{"compound": "Ba2PdCuAl6", "space_group": "R-3m", "system": "neutral V_Cu defect, 40-atom cell, from the pure elements", "method": "MACE-MPA-0 (machine-learned potential)", "formation energy [eV]": 1.35}
{"compound": "TaV2Mn3", "space_group": "P4/mmm", "system": "neutral Ta_V defect, 24-atom cell, from the pure elements", "method": "r²SCAN+rVV10", "formation energy [eV]": 0.23}
{"compound": "Y8Sb3PTe4", "space_group": "R-3m", "system": "neutral Sb_Y defect (next to 3 Sb and 3 Te), 32-atom cell, from the pure elements", "method": "DFT (LDA)", "remark": "doubtful: it includes the strain energy of another functional's geometry", "formation energy [eV]": 3.27}
{"compound": "MgLaNi2Si2", "space_group": "P-3m1", "system": "neutral Mg_La defect, 24-atom cell, from the pure elements", "method": "DFT-HSE06", "remark": "doubtful: it includes the strain energy of another functional's geometry", "formation energy [eV]": 2.59}
{"compound": "Nb3N2", "space_group": "R-3c", "system": "neutral N vacancy, 40-atom cell, Nb-rich", "method": "DFT-r2SCAN", "formation energy [eV]": -0.20}
{"compound": "NaAlP2Se6", "system": "neutral Al_Na defect in a sheet, 40-atom cell, from the pure elements", "method": "SevenNet-0 (machine-learned potential)", "formation energy [eV]": 0.58}
{"compound": "GaAl6As6Sb", "space_group": "Cm", "system": "neutral As vacancy (site 3 of 6), 42-atom cell, from the pure elements", "method": "DFT-r2SCAN", "formation energy [eV]": 4.52}
{"compound": "Ge6S3SeTe2", "space_group": "P1", "system": "neutral V_S defect (5-fold site), 24-atom cell, from the pure elements", "method": "DFT-PBEsol", "formation energy [eV]": 2.09}
{"compound": "NiZn2Al6", "space_group": "P31m", "system": "neutral V_Al defect (4-fold site), 27-atom cell, from the pure elements", "method": "DFT-PBEsol", "formation energy [eV]": 1.27}
{"compound": "Cd5STe4", "space_group": "I-4m2", "system": "neutral Cd vacancy (site 2 of 3), 30-atom cell, from the pure elements", "method": "SevenNet-l3i5 (machine-learned potential)", "formation energy [eV]": 1.56}
{"compound": "MnCl2Br2", "space_group": "P-1", "system": "neutral V_Mn defect, 30-atom cell, from the pure elements", "method": "r²SCAN+rVV10", "remark": "doubtful: it includes the strain energy of another functional's geometry", "formation energy [eV]": 4.46}
{"compound": "GeBiSbTe4", "space_group": "P2", "system": "neutral Sb_Bi defect (site 1 of 2), 28-atom cell, from the pure elements", "method": "DFT-r2SCAN", "formation energy [eV]": 0.26}